hexagonal LiBa2CuP2 (11-20) (P-6m2) (4.3 Å film) was studied in DFT-r2SCAN, where its surface energy equals 0.58 J m-2.
The (001) surface of Ag8Sn (I4/mmm) (4.1 Å film) was studied in PET-OMat-S (machine-learned potential), where its surface energy equals 0.77 J m-2.
The (110) surface of HfAlC2 (P4/mmm) (13.5 Å film) was studied in PET-OMat-S (machine-learned potential), where its surface energy equals 1.12 J m-2.
Within SCAN, rhombohedral PbSnTe2 (11-20) (R-3m) (9.0 Å film) (remark: doubtful: it includes the strain energy of another functional's geometry) is found to have a surface energy of 0.25 J m-2.
Within r²SCAN+rVV10, rhombohedral BaNiGe2 (11-20) (R-3m) (4.1 Å film) is found to have a surface energy of 0.94 J m-2.
monoclinic Cd2Zn3S5 (010) (Cm) (3.9 Å film) was studied in r²SCAN+D3(BJ), where its surface energy equals 0.53 J m-2.
trigonal Ti6Pb2O (10-10) (P-3m1) (15.4 Å film) was studied in DFT-HSE06 (remark: doubtful: it includes the strain energy of another functional's geometry), where its surface energy equals 1.38 J m-2.
orthorhombic LaPdSn2 (100) (Cmcm) (4.5 Å film) was studied in MACE-MPA-0 (machine-learned potential), where its surface energy equals 0.75 J m-2.
Within MACE-MPA-0 (machine-learned potential), orthorhombic Ti6CO2 (001) (Pnnm) (4.4 Å film) is found to have a surface energy of 1.74 J m-2.
Within DFT-HSE06, monoclinic SrCa4S5 (100) (C2/m) (17.5 Å film) is found to have a surface energy of 1.26 J m-2.
The (110) surface of Ir2Co2NiAl5 (P2/m) (7.9 Å film) was studied in PET-OMat-S (machine-learned potential), where its surface energy equals 2.37 J m-2.
Within DFT (LDA), tetragonal thallium monosulfide (100) (I4/mcm) (7.7 Å film) (remark: doubtful: it includes the strain energy of another functional's geometry) is found to have a surface energy of 0.30 J m-2.
Within DFT-PBEsol, hexagonal Ti3Co2Au3 (10-10) (P-62m) (5.9 Å film) is found to have a surface energy of 2.53 J m-2.
eta-Ti3N2 (11-20) (R-3m) (6.0 Å film) was studied in DFT-r2SCAN, where its surface energy equals 2.88 J m-2.
Within TM, tetragonal Ta4NbW (110) (P4/mmm) (9.2 Å film) (remark: doubtful: it includes the strain energy of another functional's geometry) is found to have a surface energy of 2.89 J m-2.
Within PET-MAD-S 1.6 (machine-learned potential), rhombohedral Ge4C (11-20) (R-3m) (5.6 Å film) is found to have a surface energy of 0.80 J m-2.